DFT results

Li2TlPO4 (I-42m), -0.5% uniaxial strain along [100] | LDA+SOC | strain energy per atom 0.050 meV/atom | uniaxial stress σ (positive in tension) -0.274 GPa
trigonal MgZn₅O₆ (P3̄m1, #164), uniaxial [0001] strain of +1% | DFT (PBEsol) | strain energy per atom 0.718 meV/atom | uniaxial stress σ (positive in tension) 2.401 GPa
HRhS2 (Pmn21), -1% biaxial strain in the (010) plane | vdW-DF-cx | strain energy per atom 1.831 meV/atom | mean in-plane stress (negative in compression) -1.838 GPa
AlB3N4 (P-4m2), +2.4% biaxial strain in the (001) plane | GFN1-xTB (tight binding) | strain energy per atom 14.27 meV/atom | mean in-plane stress (negative in compression) 12.81 GPa
Al3P2As (Imm2), +0.5% biaxial strain in the (100) plane | PET-MAD-S 1.6+D3(BJ) (machine-learned potential) | strain energy per atom 0.517 meV/atom | mean in-plane stress (negative in compression) 0.802 GPa
rhombohedral InAu₂Sb (R3̄m, #166), uniaxial [11̄00] strain of +0.8% | PET-OMat-S (machine-learned potential) (remark: doubtful: it relaxed to a cell whose proportions differ from the given one's by over 8%) | strain energy per atom -0.023 meV/atom | uniaxial stress σ (positive in tension) -0.034 GPa
orthorhombic TaMoAs₂ (Imm2, #44), -1% biaxial strain parallel to (100) | PET-OMAD-S (machine-learned potential) | strain energy per atom 2.190 meV/atom | mean in-plane stress (negative in compression) -2.259 GPa
rhombohedral B₄N₂PAs (R3m, #160), uniaxial [112̄0] strain of +0.8% | SevenNet-l3i5 (machine-learned potential) | strain energy per atom 0.269 meV/atom | uniaxial stress σ (positive in tension) 1.241 GPa
K2NiF4-type Ca2SiO4 (I4/mmm), +2% biaxial strain in the (100) plane | PET-OMat-S (machine-learned potential) | strain energy per atom 7.913 meV/atom | mean in-plane stress (negative in compression) 5.639 GPa
zincblende magnesium selenide, -0.75% biaxial strain parallel to (110) | WC | strain energy per atom 0.673 meV/atom | mean in-plane stress (negative in compression) -0.541 GPa
monoclinic ordered Rb₀.₅K₁.₅ZnAsH (Pm, #6), uniaxial [001] strain of -2.4% | DFT-LDA | strain energy per atom 0.993 meV/atom | uniaxial stress σ (positive in tension) -0.543 GPa
tetragonal InGeGaTe₃ (I4mm, #107), +2% biaxial strain parallel to (100) | r2SCAN meta-GGA | strain energy per atom 4.032 meV/atom | mean in-plane stress (negative in compression) 1.229 GPa
rhombohedral Ba₂BiNbO₆ (R3̄, #148), (0001) biaxial strain, ε∥ = +2%, ε⊥ = 0 | MS1 | strain energy per atom 10.62 meV/atom | mean in-plane stress (negative in compression) 5.534 GPa
tetragonal aluminum phosphide (AlP) (P4₂/mnm, #136), -1.5% biaxial strain parallel to (100) | DFT-LDA | strain energy per atom 2.730 meV/atom | mean in-plane stress (negative in compression) -1.329 GPa
MoPt2 (Immm), -1% uniaxial strain along [010] | PET-OMAD-S (machine-learned potential) | strain energy per atom 1.082 meV/atom | uniaxial stress σ (positive in tension) -2.415 GPa
orthorhombic PbSi₄C (Imm2, #44), -3.6% uniaxial deformation along [010], cell otherwise fixed | HISS (remark: doubtful) | strain energy per atom 13.73 meV/atom